According to DFT-r2SCAN, ordered MgHf0.5Zr0.5Rh2 (P4/mmm) has a DOS near E_F (about ±0.4 eV) of 0.282 states/eV per atom.

At the r²SCAN+D3(BJ) level, In substituting for Ta in TaS2 (R-3m) (1 in 8) shows a DOS near E_F (about ±0.4 eV) of 0.394 states/eV per atom.

At the DFT-HSE06 level, Ti substituting for Si in akimotoite (MgSiO3) (R-3) (1 in 14) shows a theoretical max. energy gap near E_F of 5.664 eV and a theoretical ε(lowest unoccupied) − ε(highest occupied) of 5.664 eV. As measured, undoped MgSiO3 (enstatite, Pbca) has a band gap of 8.8 eV (300 K, normal-incidence specular reflectance).

According to DFT-PBEsol, ordered Ta0.75Nb0.25Fe3 (Im-3m) has an alloy formation enthalpy from the Pm-3m parent compounds NbFe3 and TaFe3 of 0.233 meV atom⁻¹.

At the DFT-HSE06 level, neutral V_Al in ordered In0.25Ga0.25Al0.5N (I-42m) (32-atom supercell) shows a theoretical max. energy gap near E_F of 0.986 eV, a theoretical ε(lowest unoccupied) − ε(highest occupied) of 0.000 eV, a net μ_spin per cell of 1 μB and a largest on-site spin moment of 0.211 μB.

At the rev-vdW-DF2 level, ordered W0.6Mo0.4S1.2Se0.8 (Cm) (remark: doubtful: it includes the strain energy of another functional's geometry) shows a ΔH_f of -0.84 eV/atom.

At the DFT-PBEsol level, Ni2PdFe6Mn3 (P4mm) (remark: doubtful) shows a DOS near E_F (about ±0.4 eV) of 1.141 states/eV per atom, a DOS spin polarization near E_F of 3.53 % and a largest on-site spin moment of 2.489 μB.

At the DFT-PBEsol level, the (11-20) surface of PdAuNiSn2 (P3m1) (8.7 Å film) shows a WF of 4.65 eV.

According to DFT-PBEsol, VTa2NbC4 (R3m) has a bulk elastic modulus of 329 GPa.

At the DFT-r2SCAN level, Bi_Mg in magnesium aluminate spinel (substitution level 1/8) shows a net μ_spin per cell of 1 μB and a largest on-site spin moment of 0.138 μB.

At the DFT-HSE06 level, a (11-20)-oriented surface of ordered In0.25Al0.75As0.75Sb0.25 (R3m) (film thickness 4.2 Å) shows a surface energy per unit area of 0.51 J/m^2.

According to DFT-r2SCAN, the (110) surface of Ti3Nb2Ru5 (P4/mmm) (4.3 Å film) has a ⟨d_NN⟩ of 2.535 Å, a vertical distance between the film's topmost and bottommost nuclei of 2.236 Å and a smallest interatomic separation of 2.505 Å.

At the DFT-HSE06 level, CaBa5O6 (C2/m) shows an average distance d_avg from Ba to the 6 nearest atoms of 2.743 Å.

According to PET-OMat-S (machine-learned potential), Ga2In2Mg7 (C2/m) has a softest optical mode frequency at q = 0 (negative if unstable) of 35.84 1/cm.

According to vdW-DF-cx, neutral V_Te in ordered NbSe1.5Te0.5 (P-6m2) (36-atom supercell) has a DOS near E_F (about ±0.4 eV) of 0.707 states/eV per atom.

At the DFT-r2SCAN level, a (100)-oriented surface of Pd3Ca2Sb2 (C2/m) (film thickness 9.9 Å) shows a surface energy per unit area of 0.77 J/m^2.

According to HSE12+SOC, Si_Ge (site 1 of 2) in ordered Hf0.5Ti0.5GeO4 (P2) (substitution level 1/8) has a theoretical max. energy gap near E_F of 4.912 eV and a theoretical ε(lowest unoccupied) − ε(highest occupied) of 4.912 eV.

According to HISS, a sheet of NiTeS has a theoretical ε(lowest unoccupied) − ε(highest occupied) of 0.085 eV.

At the DFT-PBEsol level, neutral H_i in Y5S6 (C2/m) (33-atom supercell) shows a DOS near E_F (about ±0.4 eV) of 0.311 states/eV per atom.

According to DFT-PBEsol, Pd4Zr3Sb4 (I-42m) has a theoretical E_g of 0.69 eV.

According to EAM (force field), AlCo5 (P-62m) (remark: without LO-TO splitting) has a highest phonon wavenumber at q = 0 (without LO–TO splitting) of 342 1/cm.

According to SevenNet-l3i5+D3(BJ) (machine-learned potential), CoAgCs2I5Cl (Cm) has a cell volume per atom of 36.5 Å3/atom.

According to DFT-PBEsol, a (101)-oriented surface of La2CaO2 (I4/mmm) (film thickness 12.0 Å) has a DOS near E_F (about ±0.2 eV) of 0.991 states/eV per atom.

At the DFT-HSE06 level, the (001) surface of RbAgS3 (C2/c) (10.5 Å film) shows a conduction band minimum below the vacuum level of 2.50 eV.

At the r²SCAN+rVV10 level, CuAgCo (P2/m) shows a DOS near E_F (about ±0.4 eV) of 0.537 states/eV per atom, a DOS spin polarization near E_F of -49.11 % and a largest on-site spin moment of 2.060 μB.

According to SG4, Pt2CuAl (P4/mmm) has a DOS near E_F (about ±0.4 eV) of 0.217 states/eV per atom.

At the DFT-HSE06 level, In_Sn in Sn2ZnNa2S6 (Fdd2) (substitution level 1/8) shows a theoretical max. energy gap near E_F of 1.614 eV, a theoretical ε(lowest unoccupied) − ε(highest occupied) of 0.898 eV, a net μ_spin per cell of 1 μB and a largest on-site spin moment of 0.583 μB. In experiments on undoped Sn2ZnNa2S6 (orthorhombic, Fdd2), the band gap is 2.71 eV.

At the DFT-HSE06 level, a (100)-oriented surface of Fe2Ba2OSe2F2 (I4/mmm) (film thickness 8.2 Å) shows a net spin moment of 0.84 μ_B/atom.

At the BLYP+D3 level, a (010)-oriented surface of SnAg2Ba2 (C2/c) (film thickness 12.6 Å) (remark: doubtful: it includes the strain energy of another functional's geometry) shows a surface energy per unit area of 1.05 J/m^2.

According to TASK, Zn substituting for Au in Cs3Au2I (P4/mmm) (12.5% Zn) (remark: doubtful) has a net μ_spin per cell of 1.001 μB.

According to MACE-MPA-0 (machine-learned potential), AuSrP (I-4m2) has a polycrystalline shear modulus in the Voigt-Reuss-Hill approximation of 25.59 GPa, a Hill-averaged Young's modulus of 67.09 GPa, an elastic stiffness c11 of 95.81 GPa, an elastic stiffness c12 of 31.65 GPa, an elastic stiffness c13 of 43.03 GPa and an elastic stiffness c33 of 108.1 GPa.

According to DFT-r2SCAN, Ir_Zn in beta-zinc molybdate (substitution level 1/4) has a unit-cell parameter a of 4.635 Å, a b of 5.698 Å, a cell parameter along the c axis of 4.928 Å, an average distance from the dopant site to its 6 nearest neighbors of 2.033 Å and a ΔV_atom/V_atom of -0.464 %.